Calculated properties

When an O atom (in CHO; bonded to C, and to Ir of the surface) of reacted HCHO (split into CHO (on Ir and O) and H (on Ir)) on (111) surface of iridium with 25% of its fcc hollows occupied by oxygen in a 2×2 superstructure (coverage 0.98 per nm²) is calculated with RPBE ΔSCF on r2SCAN+rVV10 geometries (remark: not checked against measurements; other products may be lower), the core-level O 1s binding-energy shift (relative to O bonded to C in gaseous HCHO, after adding the adsorbate-free surface's work function) is -2.53 eV. When an O atom (bonded to 2 Hf at 1.97 Å with an angle of 157°; 3.2 Å from the defect's centre; 4.5 Å into the amorphous HfO2 from the electrode's outer plane) at Al on Hf's site (2.4 Å into the amorphous HfO2 from the electrode's outer plane) in a stack of junction of amorphous HfO2 and amorphous SiO2 between TiN(001) slabs with its oxygen content raised by 1.7 atoms per square nanometer is calculated with LAK ΔSCF on r2SCAN geometries (remark: atoms' shifts narrowly missed their lab check; one small model of the interface; includes a wider rearrangement of the stack), the core-level O 1s binding-energy shift (relative to the same atom without the defect) is -0.54 eV. We ran r2SCAN ΔSCF on an O atom (of a hydroxyl; neighbours Zn at 2.01 Å (which has 4 O), Zn at 2.02 Å (4 O), Zn at 2.17 Å (4 O); H at 0.974 Å; 0.97 Å from the defect) at an O vacancy holding two H (charge +2; as one H on metal and a hydroxyl; the missing O was bonded to 1 Ga and 2 Zn; nearest metals Ga at 1.8 Å, Zn at 1.9 Å, Zn at 2.9 Å, Ga at 3.3 Å and Zn at 3.4 Å) in amorphous In-Ga-Zn-O (In:Ga:Zn = 1:1:4) (remark: a learned potential made the glass; without the cell's charged background, about 0.2 eV higher per unit of positive charge) and found that its core-level O 1s binding-energy shift (relative to its element's mean in the defect-free film) is 1.75 eV. When an O atom (bonded to 2 Si at 1.68 to 1.70 Å and 1 Hf at 2.38 Å; 1.6 Å into the amorphous SiO2 from the SiO2/HfO2 interface nearest the channel's lower face) in a stack of HfO2/SiO2 on Si(001) (model 2) is calculated with HSE06 ΔSCF (remark: atoms' shifts narrowly missed their lab check; one small model of the interface), the core-level O 1s binding-energy shift (relative to the mean line inside the amorphous SiO2 on the channel's upper face) is 0.61 eV. When an O atom (in a molecule with no bond to the surface; bonded to C; accepting 2 H bonds from O) of intact adsorbed hexafluoroacetylacetone (enol) on (101)-oriented α-cristobalite SiO2 with a single-silanol surface concentration of 4.9 × 10¹⁴ cm⁻² (coverage 0.61 per nm²) is calculated with PBEsol ΔSCF on r2SCAN+rVV10 geometries (remark: not checked against measurements), the core-level O 1s binding-energy shift (relative to O bonded to C in gaseous Hhfac) is -0.04 eV. When an O atom (neighbours In at 2.10 Å (which has 5 O), In at 2.14 Å (6 O), In at 2.15 Å (6 O); 2.76 Å from the defect) at an O vacancy holding one H (charge +1; as H on metal; the missing O was bonded to 2 In and 1 Ga; nearest metals Ga at 1.9 Å, In at 2.0 Å, In at 2.4 Å, Ga at 3.3 Å and Zn at 3.4 Å) in a-InGaZnO4 cooled at a rate of 3 × 10¹² K/s is calculated with HSE06 ΔSCF on r2SCAN geometries (remark: not checked against measurements; a learned potential made the glass; without the cell's charged background, about 0.2 eV higher per unit of positive charge), the core-level O 1s binding-energy shift (relative to its element's mean in the defect-free film) is -0.44 eV. When an O atom (of a hydroxyl; neighbours Ga at 1.92 Å (which has 5 O), Zn at 1.94 Å (5 O); H at 0.988 Å; 0.99 Å from the defect) at an O vacancy holding two H (charge +2; as one H on metal and a hydroxyl; the missing O was bonded to 2 In and 1 Ga; nearest metals In at 2.1 Å, In at 2.4 Å, Ga at 2.4 Å, Ga at 3.2 Å and Zn at 3.5 Å) in amorphous In-Ga-Zn-O (In:Ga:Zn = 3:1:2) is calculated with HSE06 ΔSCF on r2SCAN geometries (remark: a learned potential made the glass; without the cell's charged background, about 0.2 eV higher per unit of positive charge), the core-level O 1s binding-energy shift (relative to its element's mean in the defect-free film) is 1.30 eV. When an O atom (bonded to C, and to Hf of the surface; accepting an H bond from O) of intact adsorbed acetylacetone (enol) on pristine monoclinic HfO2(001) (coverage 0.95 per nm²) is calculated with PBEsol ΔSCF on r2SCAN+rVV10 geometries (remark: not checked against measurements; the surface is metastable, as it has a lower form; at best metastable, as a reacted form is lower; a bond of the surface opens), the core-level O 1s binding-energy shift (relative to O bonded to C in gaseous Hacac) is 0.18 eV. When an O atom (bonded to 2 Si at 1.66 to 1.69 Å and 1 Zr at 2.49 Å; 0.6 Å into the amorphous SiO2 from the SiO2/ZrO2 interface nearest the channel's lower face) in a stack of ZrO2 on SiO2/Si(001) is calculated with r2SCAN ΔSCF on HSE06 geometries (remark: atoms' shifts narrowly missed their lab check; one small model of the interface), the core-level O 1s binding-energy shift (relative to the mean line inside the amorphous SiO2 on the channel's upper face) is 0.47 eV. When an O atom (of a hydroxyl; neighbours Zn at 1.93 Å (which has 4 O), Zn at 2.00 Å (4 O); H at 0.973 Å; 0.97 Å from the defect) at interstitial H (charge -1; as a hydroxyl; nearest metals Zn at 2.5 Å, Zn at 2.7 Å, Zn at 2.8 Å, Ga at 2.9 Å and Ga at 3.0 Å) in Ga-Zn-O in the amorphous phase (Ga:Zn at. ratio 1:2) is calculated with LAK ΔSCF on r2SCAN geometries (remark: a learned potential made the glass; it may ionize in a larger cell; metals trap two of the electrons, and in HSE06 such forms are almost never as stable as charge +1; without the cell's charged background, about 0.2 eV higher per unit of positive charge), the core-level O 1s binding-energy shift (relative to its element's mean in the defect-free film) is 0.61 eV. We ran r2SCAN ΔSCF on O-site Te in c-diindium trioxide (charge 0, atom: O with 4 In at 2.07 to 2.25 Å, 4.4 Å from the defect) (remark: such values missed their lab check) and found that its core-level O 1s binding-energy shift (relative to the perfect crystal) is 0.40 eV, its initial-state part of the O 1s shift (relative to the perfect crystal) is 0.35 eV and its final-state (screening) part of the O 1s shift (relative to the perfect crystal) is 0.05 eV. We ran r2SCAN ΔSCF on an O atom (neighbours In at 2.20 Å (which has 5 O), In at 2.21 Å (5 O), In at 2.30 Å (5 O), In at 2.37 Å (5 O); 2.26 Å from the defect) at an O vacancy holding one H (charge +1; as H on metal; the missing O was bonded to 4 In; nearest metals In at 1.9 Å, In at 2.3 Å, In at 2.3 Å, In at 2.4 Å and In at 3.8 Å) in amorphous In-Ga-Zn-O (In:Ga:Zn = 5:1:6) (remark: not checked against measurements; a learned potential made the glass; without the cell's charged background, about 0.2 eV higher per unit of positive charge) and found that its core-level O 1s binding-energy shift (relative to its element's mean in the defect-free film) is 0.21 eV. When an O atom (neighbours Ga at 1.85 Å (which has 4 O), Ga at 1.89 Å (4 O), Ga at 2.05 Å (5 O); 3.57 Å from the defect) at an O vacancy (charge 0; the missing O was bonded to 2 Ga; nearest metals Ga at 1.3 Å, Ga at 1.6 Å, Ga at 3.0 Å, Ga at 3.5 Å and Ga at 3.7 Å) in Ga2O3 (amorphous) is calculated with LAK ΔSCF on r2SCAN geometries (remark: not checked against measurements; a learned potential made the glass; includes a lasting rearrangement of the glass), the core-level O 1s binding-energy shift (relative to its element's mean in the defect-free film) is -0.23 eV. We ran HSE06 ΔSCF on an O atom (bonded to 2 Si at 1.62 to 1.66 Å with an angle of 144°; 3.2 Å from the defect's centre; 1.7 Å into the amorphous SiO2 from the interface) at a Si dangling bond (backed by three Si, a model of the Pb1 centre) (charge -1; 0.3 Å into the Si from the interface) in a stack of model of the nitrided Si(001)–SiO2 interface (remark: atoms' shifts narrowly missed their lab check; one small model of the interface) and found that its core-level O 1s binding-energy shift (relative to the same atom without the defect) is -0.83 eV. When an O atom (neighbours Ga at 1.89 Å (which has 4 O), Zn at 1.97 Å (4 O), In at 2.13 Å (5 O), In at 2.21 Å (5 O); 2.91 Å from the defect) at an O vacancy (charge +2; the missing O was bonded to 1 In, 1 Ga and 2 Zn; nearest metals Zn at 2.1 Å, In at 2.5 Å, Ga at 2.6 Å, Zn at 2.7 Å and Zn at 3.5 Å) in amorphous In-Ga-Zn-O (In:Ga:Zn = 4:2:3) is calculated with LAK ΔSCF on r2SCAN geometries (remark: not checked against measurements; a learned potential made the glass; includes a lasting rearrangement of the glass; without the cell's charged background, about 0.2 eV higher per unit of positive charge), the core-level O 1s binding-energy shift (relative to its element's mean in the defect-free film) is 1.39 eV. We ran RPBE ΔSCF on r2SCAN+rVV10 geometries on an O atom (bonded to 3 Mo of the surface) of reacted CO2 (split into O (on Mo) and CO (on Mo)) on clean Mo(110) (coverage 0.89 per nm²) (remark: not checked against measurements; other products may be lower) and found that its core-level O 1s binding-energy shift (relative to O bonded to C in gaseous CO2, after adding the adsorbate-free surface's work function) is -6.47 eV. When an O atom (bonded to 3 Al at 1.73 to 1.89 Å; 2.7 Å from the defect's centre; 5.2 Å into the amorphous Al2O3 from the interface at the Ga face (0001) of Al0.25Ga0.75N) at an O vacancy (charge +2; 3.2 Å into the amorphous Al2O3 from the interface at the N face (000-1) of Al0.25Ga0.75N) in a stack of Al2O3/Al0.25Ga0.75N(0001) interface is calculated with r2SCAN ΔSCF on HSE06 geometries (remark: atoms' shifts narrowly missed their lab check; one small model of the interface; the glass has partly ordered; includes a wider rearrangement of the stack; atoms move off their sites), the core-level O 1s binding-energy shift (relative to the mean line inside the amorphous Al2O3 without the defect) is 1.53 eV. We ran r2SCAN ΔSCF on an O atom (of a hydroxyl; neighbours Zn at 2.06 Å (which has 5 O), Zn at 2.12 Å (5 O), In at 2.20 Å (5 O); H at 0.995 Å; 1.0 Å from the defect) at interstitial H (charge -1; as a hydroxyl; nearest metals In at 2.5 Å, In at 2.6 Å, Zn at 2.6 Å, Zn at 2.8 Å and In at 2.9 Å) in amorphous In-Ga-Zn oxide (In:Ga:Zn = 1:1:2) (remark: a learned potential made the glass; metals trap two of the electrons, and in HSE06 such forms are almost never as stable as charge +1; without the cell's charged background, about 0.2 eV higher per unit of positive charge) and found that its core-level O 1s binding-energy shift (relative to its element's mean in the defect-free film) is 0.43 eV. We ran HSE06 ΔSCF on r2SCAN geometries on the C-O pair (C_Si–O_N) in beta-trisilicon tetranitride (No. 176) (charge +1, on the N site with 3 Si at 1.73 Å, atom: O with 2 Si at 1.64 to 1.65 Å, part of the defect) (remark: such values missed their lab check) and found that its core-level O 1s binding-energy shift (relative to O on N's site at charge +1) is -2.03 eV. When Hf on Ge's site in rutile GeO2 (P42/mnm) (charge 0, atom: O with 2 Ge at 1.86 to 1.87 Å and 1 Hf at 2.03 Å, 2.0 Å from the defect) is calculated with PBEsol ΔSCF on r2SCAN geometries (remark: such values missed their lab check), the core-level O 1s binding-energy shift (relative to the perfect crystal) is -0.28 eV. We ran r2SCAN ΔSCF on r2SCAN+rVV10 geometries on an O atom (bonded to C, and to Zr of the surface; O-C 1.17 Å, O-surface Zr 2.44 Å; one of 2 alike) of intact adsorbed Mo(CO)6 on pristine monoclinic ZrO2(-111) (coverage 0.75 per nm²) (remark: not checked against measurements) and found that its core-level O 1s binding-energy shift (relative to O bonded to C in gaseous hexacarbonylmolybdenum) is -1.82 eV, its initial-state part of the O 1s shift (relative to O bonded to C in gaseous hexacarbonylmolybdenum) is -0.59 eV and its final-state (screening) part of the O 1s shift (relative to O bonded to C in gaseous hexacarbonylmolybdenum) is -1.23 eV. When an O atom (neighbours Ga at 1.83 Å (which has 4 O), Zn at 1.96 Å (4 O), Zn at 2.05 Å (4 O), In at 2.48 Å (6 O); 2.5 Å from the defect) at interstitial H (charge -1; as H on metal; nearest metals In at 1.8 Å, Zn at 1.9 Å, In at 2.3 Å, Ga at 2.5 Å and Zn at 3.4 Å) in amorphous In-Ga-Zn oxide (In:Ga:Zn = 5:1:3) is calculated with HSE06 ΔSCF on r2SCAN geometries (remark: not checked against measurements; a learned potential made the glass; usually not the lowest form at this charge; without the cell's charged background, about 0.2 eV higher per unit of positive charge), the core-level O 1s binding-energy shift (relative to its element's mean in the defect-free film) is -0.14 eV. We ran HSE06 ΔSCF on r2SCAN geometries on an O atom (of a hydroxyl; neighbours Zn at 2.00 Å (which has 4 O), In at 2.18 Å (6 O); H at 0.976 Å; 0.98 Å from the defect) at interstitial H (charge +1; as a hydroxyl; nearest metals Zn at 2.4 Å, Zn at 2.4 Å, In at 2.7 Å, In at 3.4 Å and Ga at 3.5 Å) in amorphous In-Ga-Zn-O (In:Ga:Zn = 2:2:1) (remark: a learned potential made the glass; without the cell's charged background, about 0.2 eV higher per unit of positive charge) and found that its core-level O 1s binding-energy shift (relative to its element's mean in the defect-free film) is 1.24 eV. When an O atom (neighbours In at 2.04 Å (which has 5 O), In at 2.11 Å (6 O), In at 2.12 Å (6 O); 2.55 Å from the defect) at an O vacancy holding one H (charge -1; as H on metal; the missing O was bonded to 1 In and 2 Ga; nearest metals Ga at 1.7 Å, Ga at 1.9 Å, In at 2.0 Å, In at 3.2 Å and Ga at 3.2 Å) in amorphous In-Ga oxide (In:Ga = 3:1) is calculated with r2SCAN ΔSCF (remark: not checked against measurements; a learned potential made the glass; it may ionize in a larger cell; metals trap two of the electrons, and in HSE06 such forms are almost never as stable as charge +1; without the cell's charged background, about 0.2 eV higher per unit of positive charge), the core-level O 1s binding-energy shift (relative to its element's mean in the defect-free film) is -0.27 eV. When the Cl-O pair (Cl_O–O_i) in alpha-aluminum(III) oxide (charge +1, atom: O with 1 O at 1.42 Å and 2 Al at 1.74 to 1.91 Å, part of the defect) is calculated with PBEsol ΔSCF on r2SCAN geometries (remark: such values missed their lab check), the core-level O 1s binding-energy shift (relative to the perfect crystal) is 1.64 eV. We ran HSE06 ΔSCF on r2SCAN geometries on an O atom (of a hydroxyl; neighbours Ga at 1.96 Å (which has 4 O), Ga at 2.20 Å (5 O), In at 2.37 Å (5 O); H at 0.976 Å; 0.98 Å from the defect) at interstitial H (charge -1; as a hydroxyl; nearest metals Ga at 2.5 Å, Ga at 2.6 Å, In at 2.8 Å, Ga at 3.1 Å and Ga at 3.1 Å) in amorphous In-Ga-Zn oxide (In:Ga:Zn = 2:1:1) (remark: a learned potential made the glass; it may ionize in a larger cell; metals trap two of the electrons, and in HSE06 such forms are almost never as stable as charge +1; includes a lasting rearrangement of the glass; without the cell's charged background, about 0.2 eV higher per unit of positive charge) and found that its core-level O 1s binding-energy shift (relative to its element's mean in the defect-free film) is 1.47 eV. We ran HSE06 ΔSCF on r2SCAN geometries on an O atom (neighbours Zn at 2.01 Å (which has 4 O), In at 2.11 Å (5 O), In at 2.20 Å (5 O), In at 2.32 Å (4 O); 3.29 Å from the defect) at an O vacancy (charge 0; the missing O was bonded to 3 In; nearest metals In at 1.4 Å, In at 2.1 Å, In at 2.4 Å, In at 3.3 Å and In at 3.3 Å) in In-Zn-O in the amorphous phase (In:Zn at. ratio 2:1) (remark: not checked against measurements; a learned potential made the glass) and found that its core-level O 1s binding-energy shift (relative to its element's mean in the defect-free film) is 0.41 eV. We ran r2SCAN ΔSCF on r2SCAN+rVV10 geometries on an O atom (in CHO2; bonded to C, and to Zn of the surface) of reacted HCOOH (split into CHO2 (on Zn) and H (on O)) on fluorinated wurtzite ZnO(10-10), with 11.9 F per nm² (coverage 0.75 per nm²) (remark: not checked against measurements; the surface is metastable, as it has a lower form; other products may be lower) and found that its core-level O 1s binding-energy shift (relative to O bonded to C in gaseous HCOOH) is -0.11 eV, its initial-state part of the O 1s shift (relative to O bonded to C in gaseous HCOOH) is 1.78 eV and its final-state (screening) part of the O 1s shift (relative to O bonded to C in gaseous HCOOH) is -1.89 eV. We ran HSE06 ΔSCF on r2SCAN geometries on C on O's site next to interstitial H in HfZrO4 (Pc) (polar orthorhombic phase, Hf and Zr in alternate (001) planes, charge -3, on the O site with 2 Hf at 2.13 to 2.25 Å and 2 Zr at 2.13 to 2.26 Å, atom: O with 2 Hf at 2.05 to 2.30 Å, 2 Zr at 2.18 to 2.35 Å and 3 O at 2.47 to 2.52 Å, 2.2 Å from the defect) (remark: such values missed their lab check) and found that its core-level O 1s binding-energy shift (relative to the same site in the perfect crystal) is -0.57 eV and its core-level O 1s binding-energy shift (relative to the mean over O's sites in the perfect crystal) is -0.81 eV. When an O atom (neighbours Ga at 1.92 Å (which has 4 O), Ga at 1.93 Å (4 O), In at 2.14 Å (5 O); 2.51 Å from the defect) at an O vacancy (charge +2; the missing O was bonded to 1 In and 3 Ga; nearest metals Ga at 2.2 Å, In at 2.3 Å, Ga at 2.5 Å, Ga at 2.6 Å and Ga at 3.0 Å) in amorphous In-Ga-Zn-O (In:Ga:Zn = 1:3:2) is calculated with HSE06 ΔSCF on r2SCAN geometries (remark: not checked against measurements; a learned potential made the glass; without the cell's charged background, about 0.2 eV higher per unit of positive charge), the core-level O 1s binding-energy shift (relative to its element's mean in the defect-free film) is 0.71 eV. When an O atom (bonded to 3 Al at 1.78 to 1.83 Å; 5.3 Å into the amorphous Al2O3 from the interface) in a stack of amorphous Al2O3 on amorphous InGaZnO4 is calculated with PBEsol ΔSCF on HSE06 geometries (remark: atoms' shifts narrowly missed their lab check; one small model of the interface; the band offset between the layers probably has the wrong sign), the core-level O 1s binding-energy shift (relative to the mean line inside the amorphous InGaZnO4) is 0.59 eV, the initial-state part of the O 1s shift (relative to the mean line inside the amorphous InGaZnO4) is -0.85 eV and the final-state (screening) part of the O 1s shift (relative to the mean line inside the amorphous InGaZnO4) is 1.44 eV.